Computed values

Sr6Se3TeS2 (space group C2/m); r2SCAN0; calculated E_g (direct) 3.877 eV
Ba2Pt2Zn (space group R-3m), on the lattice of Ba2Rh2Zn; HSEsol; calculated energy gap 0.00 eV
intermetallic ReRh2 (space group Immm); DFT (LDA); density of states within about 0.2 eV of the Fermi energy 0.913 states/eV per atom; avg. Fermi velocity v_F 4.462 10⁵ m/s
GaBAsSb (space group Pmm2), at 6 GPa; DFT (LDA); density of states within about 0.2 eV of the Fermi energy 0.050 states/eV per atom
intermetallic Sc2RhZn (space group P4/mmm); DFT (PBEsol); calculated energy gap 0.00 eV
platinum zinc silicide PtZnSi (space group F-43m); PET-MAD-S 1.6 (machine-learned potential); elastic stiffness coefficient c11 142.2 GPa; elastic stiffness coefficient c12 139.5 GPa; elastic stiffness coefficient c44 -15.28 GPa
tin platinum germanide SnPt3Ge2 (space group P6/mmm); DFT (PBEsol); incompressibility 146 GPa
AgSF6 (space group Fm-3m); DFT (r2SCAN); formation energy from the elements -1.43 eV per atom
cesium aluminum sulfide CsAlS2 (space group C2/c); DFT (r2SCAN); relative permittivity ε_r (electronic contribution, averaged over directions) 3.254; directionally averaged long-wavelength refractive index 1.804
barium aluminum sulfide BaAl2S4 (space group I422); PBEsol+SOC (remark: doubtful); electron band mass 0.62 m0
rubidium potassium oxide RbKO (space group R-3m); PET-OMat-S (machine-learned potential) (remark: doubtful: it relaxed to a cell whose proportions differ from the given one's by over 8%; without LO-TO splitting); maximum zone-center phonon frequency (no LO-TO splitting) 269 cm⁻¹
intermetallic SrAg4 (space group I4/mmm); AM05; calculated energy gap 0.00 eV